Simulation summary

amorphous InGaZnO4 of low density (5.24 g/cm³), O atom (bonded to 2 In and 2 Zn; 3.84 Å from the defect) at interstitial H (charge +1; as a hydroxyl; nearest metals In at 2.6 Å, In at 2.6 Å, In at 2.9 Å, Ga at 3.1 Å and In at 3.1 Å) by DFT-r2SCAN (remark: such values missed their lab check; a learned potential made the glass; the sign means little, as η is near 1) → ¹⁷O quadrupole coupling C_Q (eQV_zz/h) 1.67 MHz, asymmetry parameter η of the electric field gradient tensor 0.95
[Fe(CN)(H2O)5]+ in water, octahedral, quintet, ligand bound by 1 C; ligand, in any protonation state: cyanide by ωB97M-V/SMD//B3LYP-D4 with 12 explicit outer waters → total intrinsic atomic orbital (IAO) charge on the outer waters 0.30 e
quartz (silicon dioxide) [P3221], defect pair of oxygen-site fluorine and a silicon vacancy defect (F_O–Vac_Si), charge -3, atom: Si with 1 F at 1.58 Å and 3 O at 1.61 to 1.63 Å, 1.6 Å from the defect by HSE06 ΔSCF on r2SCAN geometries (remark: such values missed their lab check; an unsure alignment; the frozen core may make Si's shifts 10 to 20% too large) → Si 2p core-level shift relative to the perfect crystal -1.39 eV
gas-phase dissociative ionization e⁻ + InH2(NHMe) → InH2 + NHMe⁺ (rearranged) + 2 e⁻ by r2SCAN-D4//ωB97X-D3(BJ) (remark: not checked against measurements) → thermodynamic threshold energy at 0 K 8.92 eV
Ru(0001) (clean surface), surface Ru atom (bonded to 9 Ru, and to O of the adsorbate; level with the adsorbate-free surface's top heavy atom) beside intact adsorbed MeOH, 0.99 nm⁻² coverage by RPBE ΔSCF on r2SCAN+rVV10 geometries → E_B(Ru 3d5/2) (E_F = 0, calibrated to one experimental line) 279.83 eV, Ru 3d5/2 CLS relative to the substrate component -0.17 eV
the reaction MoOF4* + Si(CH3)3* → MoOF3* + SiF(CH3)3* on Mo(110) by harmonic transition-state theory on r2SCAN+rVV10//rev-vdW-DF2 (remark: the same calculation in rev-vdW-DF2 missed its lab check on barriers; only an estimate, as no saddle converged) → log10 k_fwd (s⁻¹ per site, unit coverages) at 200 °C 6.7, log10 k_fwd (s⁻¹ per site, unit coverages) at 300 °C 7.9, log10 k_fwd (s⁻¹ per site, unit coverages) at 400 °C 8.8, log₁₀(k_−1/s⁻¹), reverse step, per site with θ = 1 for each reacting adsorbate, T = 300 °C 7.2
amorphous Al2O3 with 7.2 F per nm², C atom (bonded to H and 3 F) of intact adsorbed CHF3, coverage 0.90 per nm² by r2SCAN+rVV10 (remark: one small patch, and a learned potential made the glass; the surface is metastable, as it has a lower form) → C–H bond length 1.09 Å, length of the shortest carbon–fluorine bond 1.31 Å, longest C–F bond length 1.45 Å, Δz above the uppermost heavy atom of the adsorbate-free surface 0.7 Å
Mo(CO)6 adsorbed on fluorinated monoclinic HfO2(001) with 7.6 bridging F per nm², associative (non-dissociative) adsorption at 0.95 nm⁻² by rev-vdW-DF2//r2SCAN+rVV10 (remark: not checked against measurements; one of several forms of this termination; the surface is metastable, as it has a lower form) → binding energy to the surface (negative if bound) -0.70 eV